Simulation summary

1. RhPtNiGa [F-43m], (110) in-plane biaxial strain of +1.5%: DFT (PBEsol) orbital contribution to the magnetic moment of the most magnetic element 0.045 μ_B, ΔE vs. the undeformed cell 6.036 meV per atom, average in-plane stress (σxx + σyy)/2 (tensile > 0) 4.857 GPa
2. PtB2SiO6 [R-3]: r2SCAN meta-GGA computed band gap Eg 0.00 eV